Calculated properties

Q: What does rev-vdW-DF2 give for (CH3)2NNH2* dissociation to CH3N(CH2)NH2* + H* on Br/Mo(110) with 5.3 Br atoms/nm² (surface cell area 1.12 nm²)?
A: The C-H distance in the transition state (breaking bond) is 1.44 Å, the magnitude of the transition state's imaginary frequency (rigid slab) is 1044 cm-1, the net Bader charge on the adsorbate in the transition state is -0.24 e and the zero-point correction to the forward barrier is -0.16 eV.

Q: What does PBEsol ΔSCF on r²SCAN+rVV10 geometries give for a C atom (in C11H24N3Zr; bonded to H, 2 C and Zr; one of 5 alike) of reacted ZrCp(NMe2)3 (turned into C11H24N3Zr (with H from the slab, on O)) on a-Al$_2$O$_3$ (7.2 OH/nm²) (adsorbed at an areal density of 0.45/nm²) (remark: not checked against measurements; one small patch, and a learned potential made the glass; the surface is metastable, as it has a lower form; other products may be lower)?
A: The core-level C 1s binding-energy shift (relative to C bonded to H, 2 C and Zr in gaseous ZrCp(NMe2)3) is 0.48 eV.